| formula | space group | case | measured | method | remark | result |
|---|---|---|---|---|---|---|
| Ca-Ga-Al compound CaGaAl2 | - | slab model of the (001) surface, about 11 Å thick (on the ordered crystal's own axes) | - | DFT (PBEsol) | - | workfunction 3.8 eV |
| Hf2Ge | I4/mcm | Zr substituting for Hf, 1 in 16 | - | r2SCAN meta-GGA | - | electronic DOS in a window of about ±0.4 eV centered on the Fermi energy 0.392 states/eV per atom |
| ordered Mg0.5Zn0.5Se(010) surface | #26 | 14.2 Å film | - | PBEsol+D3 | - | theoretical band gap 2.0 eV |
| BeAg2SnTe2S2 | C2 | - | - | DFT (PBEsol) | doubtful | CBM effective mass 0.08 m₀ |
| magnesium telluride (MgTe) | #59 | (010)-oriented surface, 21.0 Å film | bulk MgTe (phase not stated): band gap 3.6 eV | HSE06 hybrid DFT | - | theoretical band gap 3.2 eV |
| Pt-Ni compound Pt3Ni5 | #12 | gold substituting for nickel (next to 9 Ni and 3 Pt), 1 in 15 | - | HISS | - | electronic DOS in a window of about ±0.4 eV centered on the Fermi energy 0.252 states/eV per atom; spin polarization near the Fermi level -4.32 %; total spin magnetic moment of the cell 16.36 Bohr magnetons; largest atomic spin magnetic moment 1.304 Bohr magnetons |
| GaAlBN3 | #4 | neutral aluminum vacancy, 36-atom cell | - | r2SCAN meta-GGA | - | mean radial shift ⟨Δr⟩ of the defect's first neighbours (negative if inward) 0.181 Å; max. displacement of host atoms 0.216 Å |
| Mg2Mo3O8 | P63mc | Mn substituting for Mg (4-fold site), 1 in 4 | - | B1WC | doubtful: this method may have relaxed the cell to another structure than the given one | largest atomic spin magnetic moment 4.414 Bohr magnetons |
| scandium silicide (Sc4Si3) | #220 | - | - | r2SCAN meta-GGA | - | unit cell dimension a 8.189 Å |
| ordered Hf0.25Zr0.75S2 | #166 | - | - | DFT-LDA | - | theoretical band gap 0.4 eV |
| strontium calcium vanadium oxide (SrCa2V2O8) | #12 | - | - | CAM-B3LYP | doubtful: it includes the strain energy of another functional's geometry | enthalpy of mixing ΔH_mix from the C2/m end members Ca3V2O8 and Sr3V2O8 3.286 meV/atom |
| Mg3Ag4Al | I4/mmm | Au substituting for Mg (14-fold site), 3.7% Au | - | r2SCAN meta-GGA | - | unit cell dimension a 4.599 Å; c-axis lattice parameter 13.15 Å; doped-site bond distance d_avg, averaged over the 14 nearest neighbours 3.030 Å; atomic volume change ΔΩ/Ω_0 -0.182 % |